Q: What does rev-vdW-DF2//r2SCAN+rVV10 give for the etch step (*O)Si(CH3)3 + H2O(g) → (*O)Si(CH3)2(OH) + CH4(g) (H2O replacing CH3) on α-cristobalite SiO2(101) with 2.4 -OSi(CH3)3 nm⁻² and 2.4 OH nm⁻² (1.63 nm² slab cell) (remark: not checked against measurements; includes a rearrangement after desorption)?
A: The desorption energy of the gaseous reaction product is -0.13 eV.

Q: What does HSE06-D3(BJ)//r2SCAN+rVV10 with a CCSD(T) cluster correction give for the etch step (*Si)(*SiH)2SiH + HCl(g) → (*Si)(*SiH)2SiCl + H2(g) (HCl replacing H) on H-Si(110) surface with each top Si atom singly terminated (A_cell = 1.25 nm²) (remark: not checked against measurements; includes a rearrangement after desorption)?
A: The energy required to desorb the volatile reaction product is -0.72 eV.